DFT results

DFT-HSE06 gives FrCuF3 (space group C2/c) a computed lowest direct bandgap of 4.90 eV and a calculated density of 5.65 g/cm³.

DFT-r2SCAN predicts that Ba3AsAt3 (space group I4132) has a ΔE_f of -1.73 eV/atom.

DFT-r2SCAN gives LiPtAu2O4 (space group C2/m) a computed band-gap energy of 0.00 eV.

DFT-r2SCAN predicts that Mn4As2S (space group Pmmn) has a ΔE_f of -0.58 eV/atom.

DFT-r2SCAN gives NaFe4As2 (space group P42/mnm) a maximum local magnetic moment of 2.80 Bohr magnetons, a magnetization of 0.00 T, an absolute spin polarisation at the Fermi level of 0.0 % and an energy change from FM to the most stable non-FM ordering of -52 meV per magnetic atom.

rev-vdW-DF2 gives PbO (space group Pmn21) a ΔE_f of -1.16 eV/atom. As measured, PbO (phase not stated) has a formation enthalpy of -217.32 kJ/mol (298.15 K).

r²SCAN+U gives Cr3VO6 (space group R-3) a ΔE_f of -2.41 eV/atom.

DFT-r2SCAN gives K2Cu3CoS4 (space group C222) a maximum local magnetic moment of 2.31 Bohr magnetons, a magnetization of 0.00 T, an absolute spin polarisation at the Fermi level of 0.0 % and an energy change from FM to the most stable non-FM ordering of -41 meV per magnetic atom.

DFT-r2SCAN predicts that Lu4C3 (space group Pm-3m) has a ΔE_f of -0.37 eV/atom.

DFT-r2SCAN predicts that ReN2 (space group P21/c) has a ΔE_f of 0.84 eV/atom.

r²SCAN linear response, mean field predicts that Ni4FeO5 (space group C2/m) has a mean-field Néel temperature T_N from linear-response theory of 565 K.

DFT-r2SCAN predicts that Cs2ZrF6 (space group P-3m1) has an electronic dielectric permittivity ε_el (r2SCAN meta-GGA) of 2.25.